Simulation summary

amorphous In-Ga-Zn oxide (In:Ga:Zn = 1:4:1), O atom (neighbours Ga at 1.84 Å (which has 4 O), Ga at 1.85 Å (3 O), Zn at 1.97 Å (4 O); 3.22 Å from the defect) at an O vacancy holding one H (charge 0; as H on metal; the missing O was bonded to 2 Ga and 1 Zn; nearest metals Ga at 1.8 Å, Ga at 1.9 Å, Zn at 2.1 Å, Zn at 3.5 Å and In at 3.7 Å) by HSE06 on r2SCAN geometries (remark: not checked against measurements; a learned potential made the glass; it may ionize in a larger cell; this form is never the stable one in HSE06) -> isotropic ¹⁷O hyperfine constant a_iso -66.3 MHz, smallest-magnitude ¹⁷O A-tensor principal component -53.7 MHz, oxygen-17 principal hyperfine parameter A of intermediate magnitude -54.4 MHz, ¹⁷O hyperfine principal value (largest in magnitude) -90.8 MHz
amorphous In-Ga-Zn oxide (In:Ga:Zn = 1:1:4), O atom (neighbours Ga at 1.91 Å (which has 4 O), Zn at 2.03 Å (4 O), Zn at 2.10 Å (4 O), Zn at 2.11 Å (4 O); 4.36 Å from the defect) at an O vacancy holding one H (charge 0; as H on metal; the missing O was bonded to 1 In and 2 Zn; nearest metals Zn at 1.6 Å, In at 2.1 Å, In at 2.5 Å, Ga at 3.0 Å and Zn at 3.0 Å) by DFT (r2SCAN) (remark: not checked against measurements; a learned potential made the glass; this form is never the stable one in HSE06) -> isotropic ¹⁷O hyperfine constant a_iso -45.8 MHz, smallest-magnitude ¹⁷O A-tensor principal component -38.1 MHz, oxygen-17 principal hyperfine parameter A of intermediate magnitude -38.2 MHz, ¹⁷O hyperfine principal value (largest in magnitude) -61.2 MHz